We ran LAK ΔSCF on r2SCAN geometries on an O atom (of a hydroxyl; neighbours Zn at 2.00 Å (which has 4 O), Zn at 2.01 Å (4 O), Zn at 2.04 Å (4 O); H at 0.975 Å; 0.98 Å from the defect) at interstitial H (charge -1; as a hydroxyl; nearest metals Zn at 2.2 Å, Zn at 2.4 Å, Zn at 2.4 Å, Zn at 2.4 Å and Zn at 2.8 Å) in amorphous gallium zinc oxide with an atomic Ga:Zn ratio of 1:5 (remark: a learned potential made the glass; it may ionize in a larger cell; metals trap two of the electrons, and in HSE06 such forms are almost never as stable as charge +1; includes a lasting rearrangement of the glass; without the cell's charged background, about 0.2 eV higher per unit of positive charge) and found that its core-level O 1s binding-energy shift (relative to its element's mean in the defect-free film) is 1.88 eV.
We ran LAK ΔSCF on r2SCAN geometries on an O atom (neighbours Ga at 1.93 Å (which has 4 O), Ga at 1.93 Å (4 O), Zn at 1.99 Å (4 O), Zn at 2.20 Å (4 O); 2.36 Å from the defect) at an O vacancy (charge +2; the missing O was bonded to 1 In, 2 Ga and 1 Zn; nearest metals In at 2.2 Å, Ga at 2.3 Å, Ga at 2.3 Å, Zn at 2.4 Å and Ga at 3.2 Å) in amorphous In-Ga-Zn oxide (In:Ga:Zn = 1:2:1) (remark: not checked against measurements; a learned potential made the glass; includes a lasting rearrangement of the glass; without the cell's charged background, about 0.2 eV higher per unit of positive charge) and found that its core-level O 1s binding-energy shift (relative to its element's mean in the defect-free film) is 1.46 eV.
When a C atom (bonded to 3 H and N; one of 4 alike) of intact adsorbed W(NtBu)2(NMe2)2 on pristine (0001) facet of β-phase Si₃N₄ (at a coverage of 0.67/nm²) is calculated with HSE06 ΔSCF on r2SCAN+rVV10 geometries (remark: its lab check passed, but had no case like this; the surface is metastable, as it has a lower form; partly dissociated, with a bond stretched by over 18%), the core-level C 1s binding energy (from the vacuum level of the adsorbate-free surface, calibrated to one measured line) is 291.06 eV.
We ran RPBE//rev-vdW-DF2 on *Al(CH₃)F → *Al(CH₃) + *F over Rh(100) (remark: this method puts whole depositions too far uphill) and found that its reaction energy (each species adsorbed separately) is 0.55 eV.